Calculated properties

crystal & space group & system & theory & result \\
\hline
PdP2 & C2/c, monoclinic & (110) surface, terminated by half a plane of Pd over P, from the bulk band edges & r2SCAN & EA 4.3 eV \\
Ag3BiTe4 & C2/m & (001) surface, ending in half a plane of AgBi over Te & r2SCAN+rVV10 & WF 4.6 eV \\
Cu2SiSeS2 & Imm2, orthorhombic & point defect P_Si & r2SCAN with HSE06 band edges & ZPL energy for electron capture by the +1 charge state 0.77 eV; E_rel (e⁻ capture at q = +1) 0.31 eV; mean energy of the phonons coupled to electron capture by a center of charge +1 30 meV; lower bound on the HR factor for electron capture at charge +1 10.3; classical nonradiative multiphonon (NMP) barrier for electron capture in charge state +1 0.17 eV; vertical emission energy for radiative electron capture by the +1 state 0.46 eV \\
monoclinic HfO2 & P21/c & N on O's site next to Sr on Hf's site & HSE06 & pair binding energy for Fermi energy at mid-gap (> 0 is attractive) -0.82 eV; pair binding energy for Fermi energy at the conduction band edge (> 0 is attractive) -0.82 eV \\